{"formula": "Pd3AsSe", "sg": "C2/m", "case": "(001) surface, 12.8 Å film", "xc": "OFR2", "work function [eV]": 4.9}
{"formula": "monoclinic InAg5Au4", "sg": "C2/m", "case": "(100) face, 14.5 Å film", "xc": "r²SCAN+D3(BJ)-ATM", "remark": "doubtful: the k-mesh, or the interpolation on it, may be too coarse", "work function [eV]": 4.4}
{"formula": "BaBi3", "sg": "Pm-3m", "case": "(311) surface, 7.6 Å film", "xc": "HSE12s", "work function [eV]": 3.6}
{"formula": "tetragonal CuNi8", "sg": "I4/mmm", "case": "(110) face, 10.4 Å film", "xc": "DFT-r2SCAN", "work function [eV]": 4.9}
{"formula": "cubic Cu3Ge", "sg": "Pm-3m", "case": "(311) face, 5.5 Å film", "xc": "DFT-r2SCAN", "work function [eV]": 4.5, "measured": "Cu3Ge (ε1, orthorhombic, Pmmn): work function = 4.47 eV (film, epitaxial on c-plane sapphire, average, calibrated against HOPG, KPFM)"}
{"formula": "Cr2W", "case": "slab model of the (001) surface, about 13 Å thick, with Mo for the outermost Cr", "xc": "DFT-PBEsol", "work function [eV]": 4.2}
{"formula": "YGeS", "sg": "I4/mmm", "case": "(100) surface, 7.5 Å film", "xc": "rev-vdW-DF2", "work function [eV]": 4.9}
{"formula": "tetragonal Nb3Ti4", "sg": "I4/mmm", "case": "(110) face, 4.6 Å film", "xc": "DFT-r2SCAN", "work function [eV]": 4.4}
{"formula": "tetragonal SnTe3", "sg": "P4/nmm", "case": "(100) face, 11.0 Å film", "xc": "rev-vdW-DF2", "work function [eV]": 4.6}
{"formula": "Cr2AgS4", "sg": "C2/m", "case": "(001) surface, 5.3 Å film", "xc": "DFT-HSE06", "remark": "doubtful", "work function [eV]": 5.4}
{"formula": "W5V2", "case": "slab model of the (001) surface, about 14 Å thick ({310} on the underlying cubic axes), with Cr for the outermost W", "xc": "WC", "remark": "doubtful", "work function [eV]": 3.6}
{"formula": "Al2NiPt", "case": "slab model of the (110) surface, about 8 Å thick, with Ga for the outermost Al", "xc": "DFT-PBEsol", "work function [eV]": 4.8}
{"formula": "orthorhombic CuPd2Zr", "sg": "Pmmn", "case": "(100) face, 6.8 Å film", "xc": "HISS+SOC", "work function [eV]": 4.1}
{"formula": "ScOsGe", "sg": "P-62m", "case": "(10-10) surface, 6.0 Å film", "xc": "r²SCAN+SOC", "work function [eV]": 4.0}
{"formula": "rock-salt YSb", "sg": "Fm-3m", "case": "(001) surface, 12.2 Å film", "xc": "HSE12", "work function [eV]": 4.0}
{"formula": "orthorhombic Co3Si", "sg": "Cmcm", "case": "(010) face, 11.0 Å film", "xc": "BEEF-vdW", "work function [eV]": 5.0}
{"formula": "orthorhombic PdYAs", "sg": "Pnma", "case": "(100) face, 6.9 Å film", "xc": "rev-vdW-DF2", "work function [eV]": 2.7}
{"formula": "Zn5Mn2", "case": "slab model of the (001) surface, about 10 Å thick ({11-23} on the underlying hexagonal axes)", "xc": "DFT-PBEsol", "remark": "not the ground state", "work function [eV]": 4.0}
{"formula": "Ta4NbIr5", "sg": "P4/mmm", "case": "(110) surface, 8.1 Å film", "xc": "DFT-HSE06", "work function [eV]": 4.7}
{"formula": "V2Ta3C5", "case": "slab model of the (100) surface, about 9 Å thick ({211} on the underlying cubic axes)", "xc": "DFT (LDA)", "work function [eV]": 4.5}
{"formula": "TiPtCuAl", "sg": "F-43m", "case": "(110) surface, 8.6 Å film", "xc": "DFT-PBEsol", "work function [eV]": 4.4}
{"formula": "monoclinic Pd8As2P", "sg": "C2/m", "case": "(100) face, 20.2 Å film", "xc": "DFT-r2SCAN", "work function [eV]": 4.8}
{"formula": "tetragonal TaBa2S2Se2", "sg": "I4/mmm", "case": "(100) face, 9.5 Å film", "xc": "HSEsol", "remark": "doubtful", "work function [eV]": 3.2}
{"formula": "Au9Sn", "sg": "C2/m", "case": "(100) surface, 14.0 Å film", "xc": "DFT (LDA)", "work function [eV]": 5.1}
{"formula": "orthorhombic InCu2Au3", "sg": "Cmmm", "case": "(010) face, 19.4 Å film", "xc": "TASK", "work function [eV]": 4.3}
{"formula": "orthorhombic AgAu2", "sg": "Cmcm", "case": "(100) face, 10.2 Å film", "xc": "r²SCAN+D3(BJ)", "work function [eV]": 4.7}
{"formula": "TaRh3", "case": "(0001) film, about 11 Å thick, with Co for the outermost Rh", "xc": "DFT-PBEsol", "work function [eV]": 4.8}
{"formula": "SrGe2As2", "case": "neutral As monovacancy in a sheet, 35-atom cell", "xc": "DFT-r2SCAN", "remark": "doubtful", "work function [eV]": 4.5}
{"formula": "tetragonal Co2CaAs2", "sg": "P4/nmm", "case": "(100) face, 6.1 Å film", "xc": "DFT-PBEsol", "work function [eV]": 4.0}
{"formula": "tetragonal CdS", "sg": "P42/mnm", "case": "(110) face, 17.5 Å film", "xc": "rMGGAC", "work function [eV]": 4.7, "measured": "CdS (P63mc): work function = 4.7 eV"}
{"formula": "CrW2", "case": "slab model of the (101) surface, about 12 Å thick ({310} on the underlying cubic axes), with Mo for the outermost W", "xc": "HISS", "work function [eV]": 3.3}
{"formula": "tetragonal ZnCr4V5", "sg": "P4/mmm", "case": "(101) face, 5.7 Å film", "xc": "DFT-r2SCAN", "work function [eV]": 3.8}